DFT results

amorphous cobalt-tantalum-iron-boron (72 at.% Co, 11 at.% Ta, 10 at.% Fe and 7 at.% B) was studied in r2SCAN (remark: a learned potential made the glass), where its density equals 10.0 g/cm3. non-crystalline germanium-arsenic-tellurium (34 at.% Ge, 32 at.% As and 34 at.% Te) was studied in r²SCAN+rVV10 (remark: a learned potential made the glass), where its density equals 5.196 g/cm3, its Young's modulus E equals 27.966 GPa, its average atomic coordination equals 3.000, its average nearest-neighbor bond length equals 2.574 Å and its formation energy E$_{f}$ equals 0.083 eV per atom.